{"compound": "In2LuAlS6", "space_group": "R3", "method": "PBEsol", "direction-averaged optical dielectric constant": 8.235, "polarization-averaged long-wavelength refractive index": 2.870, "birefringence n_∥ − n_⊥ relative to the optic axis": -0.044}
{"compound": "Au3NbSe2STe", "space_group": "Cm", "method": "PBEsol", "remark": "doubtful", "direction-averaged optical dielectric constant": 9.306, "polarization-averaged long-wavelength refractive index": 3.051}
{"compound": "Li3Au3H4F2", "space_group": "Cm", "method": "PBEsol", "remark": "doubtful", "direction-averaged optical dielectric constant": 11.79, "polarization-averaged long-wavelength refractive index": 3.433}
{"compound": "La2Al2Se3S", "space_group": "Pm", "method": "PBEsol", "remark": "doubtful", "direction-averaged optical dielectric constant": 14.05, "polarization-averaged long-wavelength refractive index": 3.749}
{"compound": "CsRbAg2Se2", "space_group": "P4mm", "system": "on the lattice of CsRbNa2Se2", "method": "r2SCAN", "remark": "doubtful", "direction-averaged optical dielectric constant": 5.345, "polarization-averaged long-wavelength refractive index": 2.312}
{"compound": "Ta2AsPO10", "space_group": "P-4m2", "method": "r2SCAN+D3(BJ)", "direction-averaged optical dielectric constant": 3.846, "polarization-averaged long-wavelength refractive index": 1.961, "birefringence n_∥ − n_⊥ relative to the optic axis": 0.048}
{"compound": "Cs3RbCu2P2", "space_group": "Pm", "method": "r2SCAN", "remark": "doubtful", "direction-averaged optical dielectric constant": 6.091, "polarization-averaged long-wavelength refractive index": 2.468}
{"compound": "Al3GaO4", "space_group": "P1", "system": "+2.4% uniaxial strain along [001]", "method": "r2SCAN+D3(BJ)", "direction-averaged optical dielectric constant": 3.913, "polarization-averaged long-wavelength refractive index": 1.978}